MgIr4Ge6 (I-42m) by DFT (r2SCAN) => Ir 5d orbital occupancy per atom 8.1, barycentre of the filled part of the Ir 5d band referenced to the Fermi energy -3.82 eV, Ge 4s orbital occupancy per atom 1.5, barycentre of the filled part of the Ge 4s band referenced to the Fermi energy -9.43 eV, Ge 4p orbital occupancy per atom 2.7, barycentre of the filled part of the Ge 4p band referenced to the Fermi energy -4.29 eV
KFe2PdCl8 (C2/m) by r2SCAN+U+rVV10 => VB1–VB2 splitting in the spin channel of the VBM 0.29 eV
Y3Ag (Pnma, no. 62) by DFT (r2SCAN) => Im ε_inter at ħω = 0.5 eV 48, Im ε_inter at ħω = 0.75 eV 35, Im ε_inter at ħω = 1 eV 32, Im ε_inter at ħω = 1.25 eV 30, Im ε_inter at ħω = 1.5 eV 25, Im ε_inter at ħω = 2 eV 19
La4Ni3Zn (Pmm2, no. 25) by DFT (r2SCAN) => partial DOS of La 5d states at E_F per eV and La atom 1.06, partial DOS of La 4f states at E_F per eV and La atom 0.099, partial DOS of Ni 3d states at E_F per eV and Ni atom 0.35, partial DOS of Zn 3d states at E_F per eV and Zn atom 0.012
HfTaIr2 (P4/mmm, no. 123) by DFT (r2SCAN) => density of states at the Fermi level 0.68 per eV per atom
BaBe2MnCl8 (R-3) by r2SCAN+U => shortest Be–Cl distance 2.02 Å, shortest Mn–Cl distance 2.56 Å, shortest Ba–Cl distance 3.43 Å
BaCoNpO5 (C2/c, no. 15) by r2SCAN+U shifted to the HSE06 gap => n(0) 2.09, high-frequency dielectric constant 4.35, refractive index at 589 nm 2.17, long-wavelength refractive-index anisotropy 0.124, birefringence Δn at 589 nm 0.144, absorption threshold for vertical transitions at α = 1 μm⁻¹ 3.40 eV
Co2Pt4CuAu (P4mm, no. 99) by DFT (r2SCAN) => magnetic moment per atom 0.66 Bohr magnetons per atom
BaBiSb (P3m1, no. 156) by r2SCAN+rVV10 => enthalpy of formation -0.78 eV per atom
Ba3Hf2MoO9 (C2/m, no. 12) by r2SCAN+U => V_zz(Hf) -3.48 ×10²¹ V/m², EFG asymmetry parameter η at the Hf site 0.22, absolute value of eQV_zz/h at the hafnium nucleus 284 MHz, position of the highest-frequency peak in the hafnium NQR spectrum 60.5 MHz, V_zz(Mo) -10.3 ×10²¹ V/m², EFG asymmetry parameter η at the Mo site 0.06
CeZnGa (P63/mmc) by DFT (r2SCAN) => absolute value of eQV_zz/h at the gallium nucleus 10.6 MHz, position of the highest-frequency peak in the gallium NQR spectrum 5.32 MHz
Pd4Au7 (P-1, no. 2) by DFT (r2SCAN) => nearest-neighbour spacing d(Au–Au) 2.82 Å, shortest Pd–Au distance 2.83 Å
La8IrZn2 (C2/m, no. 12) by DFT (r2SCAN) => N(E_F) including spin-orbit coupling 0.85 per eV per atom, cohesive energy with SOC 3.93 eV per atom
TaV6Al (Amm2, no. 38) by DFT (r2SCAN) => average volume of tantalum atoms by Bader partitioning 19.1 Å^3, average volume of vanadium atoms by Bader partitioning 13.2 Å^3, average volume of aluminum atoms by Bader partitioning 15.0 Å^3
alpha-Ca(BH4)2 (Fddd, no. 70) by GW (G0W0 from r2SCAN) => calculated minimum direct energy gap 8.49 eV, quasiparticle weight at the valence band maximum 0.81, spectral weight of the quasiparticle peak at the CBM 0.85
Cs2BeCrS4 (Fddd, no. 70) by r2SCAN+rVV10 shifted to the HSE06 gap => n(0) 2.08, high-frequency dielectric constant 4.33, refractive index at 589 nm 2.24, long-wavelength refractive-index anisotropy 0.195, birefringence Δn at 589 nm 0.262, absorption threshold for vertical transitions at α = 1 μm⁻¹ 2.50 eV